Computed values

Calculations on the N_O-S_O associate in beta-gallia (charge -1, on the O site with 4 Ga at 1.87 to 2.07 Å and the O site with 3 Ga at 1.84 to 1.94 Å, atom: Ga with 4 O at 1.96 to 2.08 Å, 1 N at 1.99 Å and 1 S at 2.31 Å, 2.0 Å from the defect) with HSE06 ΔSCF on r²SCAN geometries (remark: such values missed their lab check, which had only other elements) yield a core-level Ga 2p binding-energy shift (relative to the same site in the perfect crystal) of -0.85 eV and a core-level Ga 2p binding-energy shift (relative to the mean over Ga's sites in the perfect crystal) of -0.90 eV.